Computed values

crystal, space group, case, theory, remark, E_vac − E_CBM [eV]
cubic Bi2(CO3)3(1 1 0) surface, "I213, cubic", "top layer a half layer of CO, then O, from the bulk band edges", r2SCAN, -, 2.7
NbVO4, I41md, "(110) surface, ending in 2 O over NbV, from the bulk band edges", r²SCAN+U, -, 5.2
NiSnTeO6, P-31c, "(0001) surface, ending in half a plane of NiTe over 3 O, from the bulk band edges", r²SCAN+U, -, 5.6
Ca4Ru2O9, P21/c, "(100) surface, ending in half a plane of Ca over O and Ca, from the bulk band edges", HSE06, -, 1.2
cubic Nd3Au3Bi4(1 1 0) surface, "I-43d, cubic", "top layer NdAu, then Bi, from the bulk band edges", HSE06, 4f levels left out, 3.5
tetragonal Al2BiAs(1 1 0) surface, "I-42d, tetragonal", "top layer Al, then BiAs, from the bulk band edges", HSE06, -, 3.6
rhombohedral ZnAlPSe(01-18) surface, "R3m, rhombohedral", "top layer ZnAlPSe, then ZnAlPSe, from the bulk band edges", r2SCAN, -, 3.6
Ca2ZrTiGe2O10, P-1, "(10-1) surface, ending in O over Ti, from the bulk band edges", HSE06, -, 3.0
InAl3As4, P-43m, "(110) surface, ending in As over 2 Al, from the bulk band edges", r2SCAN, -, 3.7
monoclinic Ag2Cu2TeO6(0 1 0) surface, "C2/m, monoclinic", "top layer AgCuO2, then TeO2, from the bulk band edges", r2SCAN, -, 4.5
C13H14Cl2N2Zn, P21/m, "(100) surface, ending in Cl (out of C2Cl) over Cl, ZnH2, 2 H, C2H2, N2H2, 2 C (out of C2Cl) and 2 H, from the bulk band edges", HSE06, -, 3.6
olivine-type Mg2GeS4(2 0 1) surface, -, "top layer S (out of 3 S), then a half layer of Mg, MgS, 2 S (out of 3 S) and Ge, from the bulk band edges", r2SCAN, -, 3.7